DFT results

Calculations on Pt substituting for Ir in IrAl6Si2 (space group P31m, trigonal) (substitution level 1/6) with SCAN (remark: doubtful: it includes the strain energy of another functional's geometry) yield an energy of substitution of -0.2 eV.
Calculations on As substituting for Ti in anti-CdI2-type dititanium monoxide (substitution level 1/18) with OFR2 (remark: doubtful: it includes the strain energy of another functional's geometry) yield an energy of substitution of 1.1 eV.
With r2SCAN-L, we obtain for Cd substituting for Ga in Y2Ir3GaSi4 (space group P-4m2, tetragonal) (substitution level 1/4) (remark: doubtful: it includes the strain energy of another functional's geometry) an energy of substitution of 0.6 eV.
With vdW-DF2, we obtain for Au on a lattice site (site 1 of 2) in Ge (germanium) (space group P43212, tetragonal) (substitution level 1/48) (remark: doubtful: it includes the strain energy of another functional's geometry) an energy of substitution of 0.8 eV.